Computed values

- gas-phase dissociative ionization e⁻ + BBr3(thf) → BBr2(thf)⁺ + Br + 2 e⁻, thf: tetrahydrofuran: r²SCAN-D4//ωB97X-D3(BJ) (remark: not checked against measurements) thermochemical reaction threshold ΔE(0 K) 9.09 eV